Calculated properties

| Compound | System | Method | Remark | Reaction energy of the ligand's uptake [eV] |
|---|---|---|---|---|
| amorphous HfF4 | reaction Hf* + F* + Si(CH3)3(OCH3)(g) → Hf(OCH3)* + SiF(CH3)3(g) at a top Hf atom (originally bonded to 6 F), 1.39 nm² cell | ωB97M-V//r2SCAN+rVV10 | not checked against measurements; one site of one small amorphous model | -0.51 |
| am-Al₂O₃ with 7.2 F per nm² of surface | reaction Al* + NH3(g) → Al(NH3)* at a top Al atom (originally bonded to 2 O and 2 F), surface area of 1.11 nm² per cell | rev-vdW-DF2//r2SCAN+rVV10 | not checked against measurements; a state may be metastable; one patch of a glass that a learned potential made; the surface is metastable, as it has a lower form | -1.19 |
| m-HfO₂(1̄11) fluorinated to 18.3 F per nm² | reaction HfBr* + F* + SiBr4(g) → HfBr2* + SiFBr3(g) at a top Hf atom (originally bonded to already come out onto the surface, 6.3 Å from its site, and has 6 F), on a reconstructed surface, cell area 1.31 nm² | rev-vdW-DF2//r2SCAN+rVV10 | not checked against measurements; the surface has many rebuilt forms, and lower ones may exist; the surface is metastable, as it has a lower form | -0.19 |
| NiCl2(10-14) | reaction Ni* + Cl* + H(Me2amd)(g) → Ni(Me2amd)* + HCl(g) (Me2amd = N,N'-dimethylacetamidinate) at a top Ni atom (originally bonded to 5 Cl), 1.44 nm² cell | rev-vdW-DF2//r2SCAN+rVV10 | not checked against measurements; its electronic state is in doubt | -0.01 |
| amorphous HfO2 with 6.7 F per nm² | reaction Hf* + F* + HBr(g) → HfBr* + HF(g) at a top Hf atom (originally bonded to 5 F and 1 O), 1.19 nm² cell | HSE06-D3(BJ)//r2SCAN+rVV10 | not checked against measurements; one patch of a glass that a learned potential made; the surface is metastable, as it has a lower form | -0.06 |
| five-coordinate site of α-AlF₃(011̄2) | reaction Al(NMe2)2* + F* + Ga(NMe2)3(g) → Al(NMe2)3* + GaF(NMe2)2(g) at a top Al atom (originally bonded to 5 F), surface area of 1.92 nm² per cell | rev-vdW-DF2//r2SCAN+rVV10 | not checked against measurements; a state may be metastable | 0.65 |
| fluorinated wurtzite ZnO(10-10), with 11.9 F per nm² | reaction Zn(NMe3)* + NMe3(g) → Zn(NMe3)2* at a top Zn atom (originally bonded to 4 F and 1 O), 1.34 nm² cell | HSE06-D3(BJ)//r2SCAN+rVV10 | not checked against measurements; a state may be metastable; the surface is metastable, as it has a lower form | -1.06 |
| fluorinated (110) face of rutile-phase SnO₂ carrying 9.3 fluorine atoms per square nanometer | reaction Sn(HCOO)* + F* + HCOOH(g) → Sn(HCOO)2* + HF(g) at a top Sn atom (originally bonded to 5 O and 1 F), surface area of 1.29 nm² per cell | HSE06-D3(BJ)//r2SCAN+rVV10 | not checked against measurements; a state may be metastable; sensitive to the slab's thickness | 0.80 |
| β-ZrF₄(1̄11) slab | reaction Zr(py)* + pyridine(g) → Zr(py)2* (py = pyridine) at a top Zr atom (originally bonded to 6 F), surface area of 1.80 nm² per cell | r2SCAN+rVV10 | not checked against measurements; a state may be metastable | -1.11 |
| amorphous form of HfOF₂ | reaction Hf* + F* + SiBr4(g) → HfBr* + SiFBr3(g) at a top Hf atom (originally bonded to 6 F), surface area of 1.39 nm² per cell | rev-vdW-DF2//r2SCAN+rVV10 | not checked against measurements; one site of one small amorphous model | -0.19 |
| β-ZrF₄(100) plus one ZrF₄ formula unit | reaction Zr(acac)* + F* + Sn(acac)2(g) → Zr(acac)2* + SnF(acac)(g) at the added Zr atom (originally bonded to 6 F), surface area of 1.54 nm² per cell | HSE06-D3(BJ)//r2SCAN+rVV10 | not checked against measurements | -0.84 |
| (001) SnF₄ | reaction Sn(acac)3* + F* + Hacac(g) → Sn(acac)4* + HF(g) at a top Sn atom (originally bonded to 6 F), surface area of 1.65 nm² per cell | r2SCAN+rVV10 | not checked against measurements; a state is an ion pair, not a neutral adsorbed molecule; a state may be metastable; crowded by its periodic images | 0.27 |
| fluorinated bixbyite In2O3(111), with 3.4 F per nm² | reaction In* + F* + SiBr4(g) → InBr* + SiFBr3(g) at a top In atom (originally bonded to 3 O and 3 F), 1.78 nm² cell | RPBE//r2SCAN+rVV10 | not checked against measurements | -0.77 |
| m-ZrO₂(1̄11), clean surface | reaction Zr* + Hhfac(g) → Zr(hfac)* + H* (on O) at a top Zr atom (originally bonded to 6 O), surface area of 1.33 nm² per cell | ωB97M-V//r2SCAN+rVV10 | not checked against measurements | -3.20 |
| GaN(0001), with three F for every four top Ga atoms | reaction Ga(CH3)* + F* + CH4(g) → Ga(CH3)2* + HF(g) at a top Ga atom (originally bonded to 3 N and 3 F), surface area of 1.40 nm² per cell | HSE06-D3(BJ)//r2SCAN+rVV10 | not checked against measurements; a state may be metastable; the polar slab has an unscreened field | 3.20 |
| amorphous form of AlOF | reaction Al(CH3)* + F* + CH4(g) → Al(CH3)2* + HF(g) at a top Al atom (originally bonded to 4 F and 2 O), on a reconstructed surface, cell area 1.39 nm² | RPBE//r2SCAN+rVV10 | not checked against measurements; a state may be metastable; one site of one small amorphous model | 3.03 |
| (0001) LaF₃ | reaction La* + TMEDA(g) → La(TMEDA)* (TMEDA = tetramethylethylenediamine) at a top La atom (originally bonded to 9 F), surface area of 1.33 nm² per cell | r2SCAN+rVV10 | not checked against measurements | -1.36 |
| hexacoordinate site on the (100) face of ScF₃ | reaction Sc(CH3)2* + F* + Al(CH3)3(g) → Sc(CH3)3* + AlF(CH3)2(g) at a top Sc atom (originally bonded to 6 F), surface area of 1.62 nm² per cell | r2SCAN+rVV10 | not checked against measurements | 0.89 |
| (110) NiF₂ | reaction NiCl* + F* + HCl(g) → NiCl2* + HF(g) at a top Ni atom (originally bonded to 5 F), surface area of 1.20 nm² per cell | ωB97M-V//r2SCAN+rVV10 | not checked against measurements; a state may be metastable | 0.01 |
| GaF3(01-12) at its fivefold site | reaction Ga* + F* + HCl(g) → GaCl* + HF(g) at a top Ga atom (originally bonded to 5 F), 2.01 nm² cell | RPBE//r2SCAN+rVV10 | not checked against measurements; a state may be metastable | 0.17 |
| amorphous SiO2 with 1.4 free OH per nm² | reaction Si* + Hacnac(g) → Si(acnac)* + H* (on O) (acnac = 4-iminopent-2-en-2-olate) at a top Si atom (originally bonded to 4 O), 1.45 nm² cell | r2SCAN+rVV10 | not checked against measurements; a state may be metastable; one patch of a glass that a learned potential made; the site is in a strained three-membered ring; the surface is metastable, as it has a lower form | -2.02 |
| CoCl2(10-14) with one added CoCl2 unit | reaction Co(Me2amd)* + Cl* + H(Me2amd)(g) → Co(Me2amd)2* + HCl(g) (Me2amd = N,N'-dimethylacetamidinate) at the added Co atom (originally bonded to 4 Cl), 1.49 nm² cell | rev-vdW-DF2//r2SCAN+rVV10 | not checked against measurements; another spin state is close in energy; its electronic state is in doubt | -0.63 |
| (111) CaF₂ | reaction Ca* + F* + CH4(g) → Ca(CH3)* + HF(g) at a top Ca atom (originally bonded to 7 F), surface area of 1.52 nm² per cell | rev-vdW-DF2//r2SCAN+rVV10 | not checked against measurements | 3.15 |
| β-Ga₂O₃(010) slab with a fluorinated surface holding 11.6 F per nm² | reaction GaH* + F* + H2(g) → GaH2* + HF(g) at a top Ga atom (originally bonded to 3 F and 2 O), surface area of 1.37 nm² per cell | RPBE//r2SCAN+rVV10 | not checked against measurements; a state may be metastable; the surface is metastable, as it has a lower form | 1.12 |